PbCr₇ [#139] was studied in GGA-PBEsol (remark: doubtful), where its mass per unit volume equals 9.210 g/cm³, its ⟨dNN⟩ equals 2.503 Å, its lattice constant a equals 4.108 Å, its length of lattice vector c equals 12.20 Å and its ⟨dNN⟩ (Pb site, 14-fold coordination) equals 2.791 Å.
Within r²SCAN, TaZr₂Sb [#123] is found to have a mass per unit volume of 9.563 g/cm³, a ⟨dNN⟩ of 3.025 Å, a lattice constant a of 3.651 Å, a length of lattice vector c of 6.320 Å and a ⟨dNN⟩ (Ta site, 10-fold coordination) of 3.051 Å.
AgAlFBr3 [P1] was studied in r²SCAN, where its mass per unit volume equals 3.777 g/cm³, its ⟨dNN⟩ equals 2.141 Å, its lattice constant a equals 5.175 Å, its unit cell dimension b equals 6.407 Å, its length of lattice vector c equals 6.498 Å and its avg. 1NN shell distance (F site) equals 1.675 Å.
Within r²SCAN, Cs₂Se₅ [#12] is found to have a mass per unit volume of 4.465 g/cm³, a ⟨dNN⟩ of 2.781 Å, a lattice constant a of 11.76 Å, a unit cell dimension b of 8.819 Å, a length of lattice vector c of 5.266 Å and an angle β between the conventional lattice vectors a and c of 115.9 °.
Within r²SCAN+D3(BJ), NbHfS₄ [#12] is found to have a mass per unit volume of 5.372 g/cm³, a ⟨dNN⟩ of 2.488 Å, a lattice constant a of 13.17 Å, a unit cell dimension b of 3.474 Å, a length of lattice vector c of 6.066 Å and an angle β between the conventional lattice vectors a and c of 117.1 °.
CuGa2Te4 [P-42m] was studied in r²SCAN, where its mass per unit volume equals 5.729 g/cm³, its ⟨dNN⟩ equals 2.593 Å, its lattice constant a equals 5.752 Å, its length of lattice vector c equals 6.249 Å and its ⟨dNN⟩ (Cu site, 4-fold coordination) equals 2.578 Å.
Within r²SCAN, Au₄Hf [#87] is found to have a mass per unit volume of 18.01 g/cm³, a ⟨dNN⟩ of 2.856 Å, a lattice constant a of 6.650 Å, a length of lattice vector c of 4.030 Å and a ⟨dNN⟩ (Hf site, 12-fold coordination) of 2.917 Å.
NbAg₃P₂Cl₂ [#42] was studied in r²SCAN+rVV10, where its mass per unit volume equals 5.479 g/cm³, its ⟨dNN⟩ equals 2.416 Å, its lattice constant a equals 8.967 Å, its unit cell dimension b equals 11.05 Å, its length of lattice vector c equals 6.719 Å and its avg. 1NN shell distance (Ag site) equals 2.749 Å.